formula	space group	case	functional	remark	result
Al5C3N	P63/mmc	at 300 K	r²SCAN	-	lattice thermal conductivity (κ$_l$) along [100] 17 W m-1 K-1; b-direction phonon thermal conductivity k$_{ph}$ 17 W m-1 K-1; κ$_L$ along c 15 W m-1 K-1
beta-Nb$_2$C	P$\bar{3}$1m	at T = 600 K	r²SCAN	metallic, and in good metals electrons carry most of the heat; by r2SCAN, their part is 20 W/(m K) at 300 K; the lattice part leaves out scattering by electrons, so may be too high	lattice thermal conductivity (κ$_l$) along [100] 20 W m-1 K-1; b-direction phonon thermal conductivity k$_{ph}$ 20 W m-1 K-1; κ$_L$ along c 22 W m-1 K-1
NiPd$_3$Si$_4$	P2$_1$/m	at T = 600 K	r²SCAN	metallic, and in good metals electrons carry most of the heat; by r2SCAN, their part is 44 W/(m K) at 300 K; the lattice part leaves out scattering by electrons, so may be too high	phonon thermal conductivity 2.4 W m-1 K-1; phonon thermal conductivity of the isotopically pure crystal 2.4 W m-1 K-1; lattice thermal conductivity of a polycrystal with 100 nm grains 1.9 W m-1 K-1; thermal diffusivity due to phonons 0.85 mm²/s; ρc_v 2.86 MJ/(m³ K); heat-capacity-weighted anharmonic linewidth-to-frequency ratio in percent 3.7
K3GaO3	C2/m	at 300 K	r²SCAN	-	phonon thermal conductivity 1.4 W m-1 K-1; phonon thermal conductivity of the isotopically pure crystal 1.5 W m-1 K-1; lattice thermal conductivity of a polycrystal with 100 nm grains 1.3 W m-1 K-1; thermal diffusivity due to phonons 0.72 mm²/s; ρc_v 2.02 MJ/(m³ K); heat-capacity-weighted anharmonic linewidth-to-frequency ratio in percent 6.2
NbS$_3$-I	-	at T = 600 K	r²SCAN+rVV10	-	phonon thermal conductivity 5.6 W m-1 K-1; phonon thermal conductivity of the isotopically pure crystal 5.6 W m-1 K-1; lattice thermal conductivity of a polycrystal with 100 nm grains 3.9 W m-1 K-1; thermal diffusivity due to phonons 2.7 mm²/s; ρc_v 2.07 MJ/(m³ K); heat-capacity-weighted anharmonic linewidth-to-frequency ratio in percent 2.1
MgPtF$_6$	R$\bar{3}$	at T = 600 K	r²SCAN	-	lattice thermal conductivity (κ$_l$) along [100] 4.3 W m-1 K-1; b-direction phonon thermal conductivity k$_{ph}$ 4.3 W m-1 K-1; κ$_L$ along c 5.9 W m-1 K-1
SnO	Pmn21	at 600 K	r²SCAN+rVV10	-	phonon thermal conductivity 6.0 W m-1 K-1; phonon thermal conductivity of the isotopically pure crystal 6.1 W m-1 K-1; lattice thermal conductivity of a polycrystal with 100 nm grains 3.7 W m-1 K-1; thermal diffusivity due to phonons 2.9 mm²/s; ρc_v 2.08 MJ/(m³ K); heat-capacity-weighted anharmonic linewidth-to-frequency ratio in percent 3.6
La2Br5	P21/m	at 300 K	r²SCAN+rVV10	-	phonon thermal conductivity 1.4 W m-1 K-1; phonon thermal conductivity of the isotopically pure crystal 1.4 W m-1 K-1; lattice thermal conductivity of a polycrystal with 100 nm grains 1.0 W m-1 K-1; thermal diffusivity due to phonons 1.1 mm²/s; ρc_v 1.26 MJ/(m³ K); heat-capacity-weighted anharmonic linewidth-to-frequency ratio in percent 1.9
LaNbO4	I41/a	at 600 K	r²SCAN	-	phonon thermal conductivity 1.9 W m-1 K-1; phonon thermal conductivity of the isotopically pure crystal 1.9 W m-1 K-1; lattice thermal conductivity of a polycrystal with 100 nm grains 1.8 W m-1 K-1; thermal diffusivity due to phonons 0.69 mm²/s; ρc_v 2.72 MJ/(m³ K); heat-capacity-weighted anharmonic linewidth-to-frequency ratio in percent 6.7
MgZnMnO4	Imma	at 300 K	r²SCAN+U	-	lattice thermal conductivity (κ$_l$) along [100] 23 W m-1 K-1; b-direction phonon thermal conductivity k$_{ph}$ 17 W m-1 K-1; κ$_L$ along c 19 W m-1 K-1
Zn$_2$InTaN$_4$	Pmn2$_1$	at T = 600 K	r²SCAN	-	lattice thermal conductivity (κ$_l$) along [100] 16 W m-1 K-1; b-direction phonon thermal conductivity k$_{ph}$ 12 W m-1 K-1; κ$_L$ along c 15 W m-1 K-1
NiV3O8	P1	at 300 K	r²SCAN+U	-	lattice thermal conductivity (κ$_l$) along [100] 5.4 W m-1 K-1; b-direction phonon thermal conductivity k$_{ph}$ 4.4 W m-1 K-1; κ$_L$ along c 4.4 W m-1 K-1
Sr2InGaO5	Cmc21	at 600 K	r²SCAN	-	lattice thermal conductivity (κ$_l$) along [100] 3.6 W m-1 K-1; b-direction phonon thermal conductivity k$_{ph}$ 2.0 W m-1 K-1; κ$_L$ along c 1.8 W m-1 K-1
sinoite (Si$_2$ON$_2$)	-	at T = 600 K	r²SCAN	-	phonon thermal conductivity 37 W m-1 K-1; phonon thermal conductivity of the isotopically pure crystal 38 W m-1 K-1; lattice thermal conductivity of a polycrystal with 100 nm grains 20 W m-1 K-1; thermal diffusivity due to phonons 13 mm²/s; ρc_v 2.86 MJ/(m³ K); heat-capacity-weighted anharmonic linewidth-to-frequency ratio in percent 0.85
E-type Ho$_2$Si$_2$O$_7$	Pnma	at T = 600 K	r²SCAN	-	phonon thermal conductivity 2.9 W m-1 K-1; phonon thermal conductivity of the isotopically pure crystal 2.9 W m-1 K-1; lattice thermal conductivity of a polycrystal with 100 nm grains 2.2 W m-1 K-1; thermal diffusivity due to phonons 1.0 mm²/s; ρc_v 2.92 MJ/(m³ K); heat-capacity-weighted anharmonic linewidth-to-frequency ratio in percent 3.6
Ti$_2$Ni$_2$GaBi	I$\bar{4}$2d	at T = 600 K	r²SCAN	-	phonon thermal conductivity 4.2 W m-1 K-1; phonon thermal conductivity of the isotopically pure crystal 4.2 W m-1 K-1; lattice thermal conductivity of a polycrystal with 100 nm grains 2.8 W m-1 K-1; thermal diffusivity due to phonons 1.7 mm²/s; ρc_v 2.43 MJ/(m³ K); heat-capacity-weighted anharmonic linewidth-to-frequency ratio in percent 1.4